Computed values

Formula  Symmetry  System  Theory  Result
Cs2PdI2Cl4  I4/mmm  -  r²SCAN  Frohlich binding (hole) 48 meV; Frohlich binding (electron) 24 meV
PbFCl-type CaHCl  -  at a temperature of 600 K  r²SCAN  lattice thermal conductivity 2.4 W/(m K); isotopically pure lattice thermal conductivity 2.5 W/(m K); lattice thermal conductivity in 100 nm grains 2.3 W/(m K); lattice thermal diffusivity 1.1 mm²/s; isochoric heat capacity 2.18 MJ/(m³ K); heat capacity weighted anharmonic linewidth percent of frequency 6.3